| crystal | space group | theory | result | experimental value |
|---|---|---|---|---|
| hexagonal NbKSe2 | P63/mmc | HSE06 hybrid DFT | computed band-gap energy 1.1 eV | - |
| monoclinic NiC2N2 | C2/m | r2SCAN meta-GGA | density 2.42 g cm⁻³; E_compound − E_competing phases 299 meV per atom; cohesive energy of the solid 5.60 eV/atom | NiC2N2 (tetragonal): density 2.393 g/cm³ |
| K5CuO2S | P4/mmm | r²SCAN+rVV10 | shear modulus 13 GPa; elastic modulus (E) 34 GPa | - |
| rhombohedral GaFe3N | R-3m | r2SCAN meta-GGA | total magnetic moment per atom 0.0 μ_B/atom | - |
| rhombohedral PdLiF3 | R-3 | r²SCAN+rVV10 | computed minimum vertical gap between the valence and conduction bands 2.31 eV | - |
| cubic NaGeH3 | P213 | r2SCAN meta-GGA | ΔE_f 0.0 eV/atom | - |
| xenotime YPO4 | - | HSE06 hybrid DFT | computed minimum vertical gap between the valence and conduction bands 8.06 eV; density 4.25 g cm⁻³; E_compound − E_competing phases -173 meV per atom | band gap 8.1 eV, density 4.307 g/cm³ (xenotime (zircon type), 299 K, X-ray density, X-ray diffraction) |
| trigonal Mn2Mg7O9 | P-31m | r²SCAN+U | density 4.03 g cm⁻³; E_compound − E_competing phases 15 meV per atom | - |
| tetragonal MgNaAs | P4/nmm | HSE06 hybrid DFT | computed band-gap energy 1.8 eV | - |
| orthorhombic SnAuCa | Pnma | r2SCAN meta-GGA | computed band-gap energy 0.0 eV | - |
| tetragonal NiU2Sb4 | P-4m2 | GGA-PBE | total magnetic moment per atom 0.0 μ_B/atom | - |
| orthorhombic PbSO4 | Ama2 | r²SCAN+rVV10 | ΔE_f -1.6 eV/atom | PbSO4 (Pnma): formation enthalpy -218.5 kcal/mol (291 K) |